First-principles data

* a-In–Ga–Zn–O with cation ratio In:Ga:Zn = 4:2:3, Ga atom (bonded to 4 O at 1.82 to 1.88 Å), defect-free, quenched sample 2: r2SCAN with semicore states (remark: such values missed their lab check; a learned potential made the glass) ⁷¹Ga quadrupole coupling C_Q (eQV_zz/h) 22.9 MHz
* a single Al adatom on Al(111) with Co in a quarter of its top layer: transition-state theory on RPBE with PBEsol's prefactor (remark: not checked against measurements; the adatom is partly embedded, or the surface buckles under it; probably depends on the cell's size; the clean slab's structure differs between functionals; the added element's arrangement is assumed) hopping rate per path in the second easiest direction at 25 °C 7.6e-11 s⁻¹, hopping rate per path in the second easiest direction at 100 °C 3.1e-06 s⁻¹, hopping rate per path in the second easiest direction at 250 °C 0.56 s⁻¹, hopping rate per path in the second easiest direction at 400 °C 460 s⁻¹
* Mo(cyclo[CCHCHCHCH])(CO)2(NO)/Mo(110): RPBE//rev-vdW-DF2 (remark: the same calculation in rev-vdW-DF2 missed its lab check; a ligand is bound by another atom than usual; some starts fell apart, so it may be short-lived) formation energy (reference states: Mo(s), CH4(g), H2O(g), NH3(g), H2(g)) 9.96 eV
* Si (#227), ordered alloy with Mg on 1 of 16 Si sites, neutral Si15Mg cell of symmetry F-43m, in shear on (111) along [11-2], other stresses relaxed: PBEsol (remark: not checked against measurements; the pure host may fail in another way; the functionals may not fail in the same way; earlier instabilities weren't tested) ideal shear strength change (τ_alloy − τ_host)/τ_host -81.4 %
* Al(CH3)3 adsorbed on Al-terminated θ-CuAl2(001) precovered with 1.6 acac per nm², 1.83 nm² cell, acac: acetylacetonate: optB88-vdW//rev-vdW-DF2 (remark: the same calculation in rev-vdW-DF2 missed its lab check on clean surfaces; the surface itself rearranges; the clean surface's cell may differ in width; it binds differently on the clean surface) adsorption energy penalty vs. the clean surface (positive = weaker binding) -0.20 eV
* amorphous InGaZnO4 of low density (5.24 g/cm³), Zn atom (bonded to 4 O; 3.89 Å from the defect) at an O vacancy holding one H (charge -1; as H on metal; the missing O was bonded to 1 Ga and 2 Zn; nearest metals Zn at 1.6 Å, Ga at 1.7 Å, Zn at 2.1 Å, Zn at 2.8 Å and Zn at 3.7 Å): r2SCAN (remark: not checked against measurements; a learned potential made the glass; it may ionize in a larger cell; metals trap two of the electrons, and in HSE06 such forms are almost never as stable as charge +1; without the cell's charged background, about 0.2 eV higher per unit of positive charge; with the core hole its sign may differ) initial-state ΔBE(Zn 1s) vs. the Zn mean in the defect-free film -0.27 eV, Zn 1s binding energy shift in the initial-state approximation, relative to the same atom without the defect -0.13 eV
* Ni in place of one Si atom in the top plane of the Si-terminated MnP-type RhSi(011) surface, axes b < a < c: RPBE on rescaled rev-vdW-DF2 geometries (remark: the same calculation in rev-vdW-DF2 missed its lab check on pure metals) energy change on replacing one Si with Ni (solid Si and ferromagnetic solid Ni reservoirs) 2.12 eV, solute segregation energy (zero at the corresponding site 4.2 Å deep, negative where this site is more stable) -0.47 eV
* amorphous In-Ga mixed oxide with a molar In-to-Ga ratio of 3:1, O vacancy (charge +1; the missing O was bonded to 1 In and 2 Ga; nearest metals Ga at 1.7 Å, In at 2.1 Å, Ga at 2.4 Å, Ga at 2.7 Å and Ga at 3.5 Å): HSE06 (remark: not checked against measurements; a learned potential made the glass) relative energy E_rel (zero at the mean of the two neighboring charge states, positive for a never-stable form) 1.16 eV